First-principles data

Compound, Symmetry, Case, Method, Result
IrP2O7, "P-1, no. 2", at a temperature of 300 K, r²SCAN, frequency below which heat is carried in 100 nm grains (50%) 76 cm-1; frequency below which heat is carried in 100 nm grains (90%) 193 cm-1
InAsS4, "I-4, no. 82", -, r²SCAN+rVV10, theoretical band gap 2.1 eV